Simulation summary

Crystal & Space group & System & Functional & Remark & Result \\
\hline
copper & Fm$\bar{3}$m, #225 & Pb impurity on the (100) surface, (9 $\bar{1}$ 1) vicinal without reconstruction, Pb adatoms on 11.4 Å wide terraces separated by steps running along [011], Pb–Pb spacing 7.6 Å parallel to the steps & PBEsol & converged only to about 0.04 eV & ΔΦ relative to the clean surface -0.26 eV \\
Ru in place of one N atom 2.4 Å below the N-terminated ε-TaN(10-11) surface & - & off-site relaxation of Ru & rev-vdW-DF2 & metastable, as a structure with a displaced host atom lies over 1 eV lower & h_Ru above the clean-surface top atomic plane -1.89 angstrom; off-site relaxation distance of ruthenium 0.82 angstrom; distance from the ruthenium atom to its nearest nitrogen neighbor 2.14 angstrom; distance from the ruthenium atom to its nearest tantalum neighbor 2.27 angstrom; Bader charge of the ruthenium atom -0.96 e; maximum host-atom displacement 0.60 angstrom \\
interstitial H in amorphous In-Ga-Zn oxide (In:Ga:Zn = 1:4:1) & - & charge +1, as a hydroxyl whose O is bonded to Zn at 1.91 Å, In at 2.18 Å, with the next O 1.98 Å from H & r²SCAN & a learned potential made the glass; this method's wavenumbers just missed their lab check & O-H stretching frequency in the harmonic approximation 3588 cm-1; O–H bond distance 0.973 angstrom; q$_{Bader}$(H) 0.59 e \\
La-doped wurtzite Al$_{0.75}$Sc$_{0.25}$N with La on 2.08% of cation sites & - & cell relaxed to zero stress, single Al$_{35}$Sc$_{12}$LaN$_{48}$ SQS, lowest-energy polarization inversion path found with no imposed uniformity, 48 f.u. & r²SCAN & not checked against measurements & activation barrier for ferroelectric switching 78.4 meV per formula unit \\